Computed values

Fe3PtPd2 (space group Cmmm), neutral Pt vacancy, 36-atom cell | PBEsol | average nearest-neighbor outward relaxation at the defect site -0.028 Å | maximum atomic displacement in the host lattice 0.072 Å
Si4Ge3Sn (space group Pmm2), neutral Ge vacancy (site 1 of 2), 32-atom cell | r²SCAN | average nearest-neighbor outward relaxation at the defect site -0.656 Å | maximum atomic displacement in the host lattice 2.471 Å
monoclinic double perovskite Sr2CoWO6, neutral Co vacancy, supercell of 40 atoms | PBEsol | average nearest-neighbor outward relaxation at the defect site 0.111 Å | maximum atomic displacement in the host lattice 0.206 Å
S1 Se1 Te2 W2 (space group P3m1), neutral antisite S on the Se sublattice, supercell of 24 atoms | r²SCAN+rVV10 | average nearest-neighbor outward relaxation at the defect site -0.030 Å | maximum atomic displacement in the host lattice 0.032 Å
Al1 Ni2 V1 (space group P4/mmm), neutral antisite vanadium on the Ni sublattice, supercell of 32 atoms | r²SCAN | average nearest-neighbor outward relaxation at the defect site 0.045 Å | maximum atomic displacement in the host lattice 0.138 Å
Al1 C1 Ti2 (space group R-3m), neutral C vacancy, supercell of 28 atoms | r²SCAN | average nearest-neighbor outward relaxation at the defect site 0.063 Å | maximum atomic displacement in the host lattice 0.063 Å
Hf2Ti2CN3 (space group P4/mmm), neutral N vacancy (next to 4 Hf and 2 Ti), 32-atom cell | r²SCAN | average nearest-neighbor outward relaxation at the defect site 0.058 Å | maximum atomic displacement in the host lattice 0.086 Å
Mg4ZrNb3N8 (space group R-3m), neutral N vacancy (next to 3 Mg and 3 Nb), 32-atom cell | r²SCAN | average nearest-neighbor outward relaxation at the defect site 0.051 Å | maximum atomic displacement in the host lattice 0.076 Å
Al4 C6 Nb3 (space group R-3m), neutral antisite Al on the Nb sublattice (site 1 of 2), supercell of 52 atoms | r²SCAN | average nearest-neighbor outward relaxation at the defect site -0.056 Å | maximum atomic displacement in the host lattice 0.056 Å
ordered W0.5Mo0.5Se2 (space group R3m), neutral Se vacancy (site 3 of 4), supercell of 24 atoms | r²SCAN+rVV10 | average nearest-neighbor outward relaxation at the defect site -0.050 Å | maximum atomic displacement in the host lattice 0.052 Å
ordered Cd0.625Hg0.375Te (space group P-4), neutral Cd vacancy (site 1 of 4), supercell of 32 atoms | r²SCAN | average nearest-neighbor outward relaxation at the defect site -0.259 Å | maximum atomic displacement in the host lattice 0.262 Å
Y2ZrInO (space group P4/mmm), neutral Y vacancy, 30-atom cell | r²SCAN | average nearest-neighbor outward relaxation at the defect site 0.038 Å | maximum atomic displacement in the host lattice 0.163 Å